formula & space group & functional & result \\
\hline
Mg$_{2}$HfO$_{4}$ & C2/m & hybrid DFT (HSE06) & optical dielectric constant 3.07; refr. index 1.75; birefringence 0.162; sub-gap reflectivity R 0.075; electronic polarizability 8.69 Å³ per formula unit \\
Ba$_{3}$LaIrO$_{6}$ & R$\bar{3}$c & DFT (r2SCAN) & optical dielectric constant 4.84; ε$_{0}$ − ε$_{∞}$ 12.5; refr. index 2.20; birefringence 0.164; sub-gap reflectivity R 0.141; electronic polarizability 24.8 Å³ per formula unit \\
αII-vanadyl phosphate & - & hybrid DFT (HSE06) & optical dielectric constant 3.78; refr. index 1.94; birefringence 0.345; sub-gap reflectivity R 0.103; electronic polarizability 9.06 Å³ per formula unit \\
Y$_{2}$Ti$_{3}$O$_{9}$ & Pnma & hybrid DFT (HSE06) & optical dielectric constant 5.10; refr. index 2.26; birefringence 0.028; sub-gap reflectivity R 0.149; electronic polarizability 22.6 Å³ per formula unit \\